First-principles data

V3Co2Ga2 (R-3m) by DFT (r2SCAN) => quadrupole coupling size (Ga) 14.0 MHz, highest NQR line (Ga) 7.00 MHz
SrFeSn3 (I4mm) by DFT (r2SCAN) => bulk modulus 50 GPa
La12Ni6Ge (Im-3) by DFT (r2SCAN) => states at the Fermi level 1.06 per eV per atom
Al2(SeO4)3 (R-3) by DFT (r2SCAN) => energy above hull 0.0 meV/atom, cohesive energy 4.29 eV/atom, density 3.61 g/cm³; vs expt.: density = 3.62 g/cm³ (rhombohedral, powder, X-ray density)
CuIrTaO6 (P42nm) by DFT (r2SCAN) => formation energy -1.6 eV per atom
NH4LuCl4 (C2/c) by r2SCAN+rVV10 => formation energy -1.5 eV per atom
Y5Au2Sn (I4/mcm) by DFT (r2SCAN) => interband ε2 (3 eV) 8.6, interband ε2 (5 eV) 7.3
Rb2AuH (Cmcm) by r2SCAN+rVV10 => bulk modulus 15 GPa
C7H5Cl2NS (P2_1/c) by r2SCAN+rVV10 shifted to the HSE06 gap => refractive index at long wavelengths 1.87, electronic permittivity 3.50, refractive index at 589 nm 1.94, birefringence at long wavelengths 0.446, birefringence at 589 nm 0.528, Abbe number 17
Sc3PdGa3 (C2/m) by DFT (r2SCAN) => absorption of a small sphere in water (400 to 700 nm) 22 μm²/μm³, absorption of a small sphere in water (700 to 1350 nm) 5.9 μm²/μm³
Ag2Cd(CO3)2 (R-3) by r2SCAN + SOC => valence spin splitting 0.00 meV, valence spin splitting coefficient α 0.00 eV Å, conduction spin splitting 0.00 meV, conduction spin splitting coefficient α 0.00 eV Å
SrIr2As2 (I4/mmm) by DFT (r2SCAN) => shear modulus 50.8 GPa, Young's modulus 135 GPa, Poisson ratio 0.33, density 10.7 g/cm³, hydrostatic bulk modulus 131 GPa, universal anisotropy index 0.23
LaPd2In5 (Immm) by DFT (r2SCAN) => states at the Fermi level 0.36 per eV per atom
ScCo2P2 (P-3m1) by DFT (r2SCAN) => formation energy -0.9 eV per atom
SrZnC (C2/m) by DFT (r2SCAN) => interband ε2 (3 eV) 3.3, interband ε2 (5 eV) 3.8
Ag3Au6Ge (P21/m) by DFT (r2SCAN) => formation energy 0.0 eV per atom
M-type GdTaO4 (C2/c) by DFT (r2SCAN) => distance to the next valence band of its spin 0.17 eV
TmAu4 (I4/m) by DFT (r2SCAN) => nearest neighbours (Au–Au) 2.96 Å, nearest neighbours (Tm–Au) 2.97 Å
CsHBrCl (Ima2) by r2SCAN+rVV10 => electron mass (along a) 0.40 m_e, electron mass (along c) 0.45 m_e, electron mass (along b) 0.46 m_e
K3CeF8 (Pm-3m) by DFT (r2SCAN) => permittivity at 633 nm (ε1) 2.6, permittivity at 633 nm (ε2) 0.18
SrAl2Cm2O7 (I4/mmm) by DFT (r2SCAN) => volume 12 Å³ per atom
Pd4Ag2Au5 (P-1) by DFT (r2SCAN) => shear modulus 40.8 GPa, Young's modulus 113 GPa, Poisson ratio 0.38, density 14.9 g/cm³, hydrostatic bulk modulus 155 GPa, universal anisotropy index 0.94
KCrSnS4 (Pm) by DFT (r2SCAN) => electron effective mass 0.70 electron masses
KNpF6 (P-31c) by r2SCAN+U => magnetic moment 0.2 μB per atom